Simulation summary

Compound & Space group & System & Functional & Remark & Result \\
\hline
rock-salt GaTe & Fm-3m & Au substituting for Ga, 1 in 16 & r²SCAN+SOC & doubtful & substitutional energy 0.25 eV \\
Sr2Au2Bi & Cmmm & (1 1 0) surface, 4.5 Å film & r²SCAN & - & D(E) averaged from about 0.2 eV below to about 0.2 eV above EF 0.271 states/eV per atom \\
EuRhSi3 & I4mm & neutral Si vacancy (VSi) (4-fold site), 25-atom cell & GGA-PBEsol & - & average displacement of first-nearest-neighbor atoms away from the defect site -0.030 angstrom; max. displacement of host atoms 0.069 angstrom \\
La2Pd4As3P & P-4m2 & neutral Pd vacancy (VPd) (site 2 of 3), 40-atom cell & r²SCAN & - & average displacement of first-nearest-neighbor atoms away from the defect site -0.021 angstrom; max. displacement of host atoms 0.056 angstrom \\